DFT (r2SCAN) run on amorphous In-Zn oxide (In:Zn = 1:3), O atom (bonded to 2 In and 2 Zn; 2.75 Å from the defect) at an O vacancy holding one H (charge -1; as H on metal; the missing O was bonded to 4 Zn; nearest metals Zn at 1.3 Å, Zn at 1.7 Å, Zn at 1.7 Å, Zn at 2.8 Å and In at 3.3 Å) (remark: not checked against measurements; a learned potential made the glass; it may ionize in a larger cell; metals trap two of the electrons, and in HSE06 such forms are almost never as stable as charge +1; includes a lasting rearrangement of the glass; without the cell's charged background, about 0.2 eV higher per unit of positive charge; with the core hole its sign may differ) finished: initial-state contribution to the O 1s binding energy shift from the average over O atoms in the defect-free film = -0.21 eV, initial-state O 1s core-level binding energy shift relative to the same atom in the defect-free structure = 0.00 eV
DFT (r2SCAN) run on amorphous InGaZnO4 (cooled at 3 K/ps), O atom (bonded to 3 In and 1 Zn; 3.40 Å from the defect) at interstitial H (charge -1; as a hydroxyl; nearest metals Ga at 2.4 Å, Zn at 2.5 Å, Zn at 2.9 Å, Zn at 2.9 Å and Ga at 3.1 Å) (remark: not checked against measurements; a learned potential made the glass; metals trap two of the electrons, and in HSE06 such forms are almost never as stable as charge +1; without the cell's charged background, about 0.2 eV higher per unit of positive charge; with the core hole its sign may differ) finished: initial-state contribution to the O 1s binding energy shift from the average over O atoms in the defect-free film = 0.31 eV, initial-state O 1s core-level binding energy shift relative to the same atom in the defect-free structure = 0.03 eV
DFT (r2SCAN) run on amorphous InZnO_x (In/Zn = 1/1), O atom (bonded to 2 In and 2 Zn; 3.37 Å from the defect) at interstitial H (charge -1; as H on metal; nearest metals Zn at 1.7 Å, In at 1.8 Å, In at 3.1 Å, Zn at 3.1 Å and In at 3.3 Å) (remark: not checked against measurements; a learned potential made the glass; usually not the lowest form at this charge; includes a lasting rearrangement of the glass; without the cell's charged background, about 0.2 eV higher per unit of positive charge; with the core hole its sign may differ) finished: initial-state contribution to the O 1s binding energy shift from the average over O atoms in the defect-free film = -0.03 eV, initial-state O 1s core-level binding energy shift relative to the same atom in the defect-free structure = -0.10 eV
DFT (r2SCAN) run on Ga₂O₃ with an amorphous structure, O atom (bonded to 3 Ga; 2.83 Å from the defect) at an O vacancy holding one H (charge -1; as H on metal; the missing O was bonded to 3 Ga; nearest metals Ga at 1.3 Å, Ga at 1.6 Å, Ga at 2.6 Å, Ga at 3.5 Å and Ga at 3.5 Å) (remark: not checked against measurements; a learned potential made the glass; metals trap two of the electrons, and in HSE06 such forms are almost never as stable as charge +1; without the cell's charged background, about 0.2 eV higher per unit of positive charge; with the core hole its sign may differ) finished: initial-state contribution to the O 1s binding energy shift from the average over O atoms in the defect-free film = -0.85 eV, initial-state O 1s core-level binding energy shift relative to the same atom in the defect-free structure = -0.41 eV
DFT (r2SCAN) run on amorphous In2O3, O atom (bonded to 3 In; 3.89 Å from the defect) at interstitial H (charge -1; as a hydroxyl; nearest metals In at 2.6 Å, In at 2.7 Å, In at 2.7 Å, In at 2.8 Å and In at 2.9 Å) (remark: not checked against measurements; a learned potential made the glass; it may ionize in a larger cell; metals trap two of the electrons, and in HSE06 such forms are almost never as stable as charge +1; without the cell's charged background, about 0.2 eV higher per unit of positive charge; with the core hole its sign may differ) finished: initial-state contribution to the O 1s binding energy shift from the average over O atoms in the defect-free film = -0.60 eV, initial-state O 1s core-level binding energy shift relative to the same atom in the defect-free structure = -0.07 eV
DFT (r2SCAN) run on amorphous InGaZnO_x (In/Ga/Zn molar ratio 2/1/1), O atom (bonded to 1 In and 3 Zn; 3.12 Å from the defect) at an O vacancy (charge +2; the missing O was bonded to 2 In, 1 Ga and 1 Zn; nearest metals In at 2.1 Å, Zn at 2.4 Å, Ga at 2.4 Å, In at 2.7 Å and In at 3.5 Å) (remark: not checked against measurements; a learned potential made the glass; the structure isn't a minimum in HSE06; without the cell's charged background, about 0.2 eV higher per unit of positive charge; with the core hole its sign may differ) finished: initial-state contribution to the O 1s binding energy shift from the average over O atoms in the defect-free film = 0.43 eV, initial-state O 1s core-level binding energy shift relative to the same atom in the defect-free structure = 0.23 eV
DFT (r2SCAN) run on amorphous InGaO_x (In/Ga = 1/1), O atom (bonded to 4 In; 3.99 Å from the defect) at interstitial H (charge -1; as H on metal; nearest metals In at 1.9 Å, In at 2.3 Å, In at 2.7 Å, In at 3.2 Å and Ga at 3.4 Å) (remark: not checked against measurements; a learned potential made the glass; usually not the lowest form at this charge; without the cell's charged background, about 0.2 eV higher per unit of positive charge; with the core hole its sign may differ) finished: initial-state contribution to the O 1s binding energy shift from the average over O atoms in the defect-free film = 0.12 eV, initial-state O 1s core-level binding energy shift relative to the same atom in the defect-free structure = -0.05 eV